With r²SCAN+rVV10, we obtain for a surface N atom (bonded to 2 H and Si, and to Al of the adsorbate; donating 2 H bonds to N; 0.1 Å above the adsorbate-free surface's top heavy atom) beside intact adsorbed AlMe2Cl on β-Si₃N₄ (101̄0) with surface densities of 4.5 nm⁻² for NH₂ and 4.5 nm⁻² for NH (coverage 0.76 per nm²) a bond distance R(N–H) of 1.03 Å, a bond distance R(N–Si) of 1.79 Å, a length of the N-Al bond to the adsorbed species of 1.99 Å and a minimum d(H···A) for hydrogen bonds donated to N of 1.93 Å.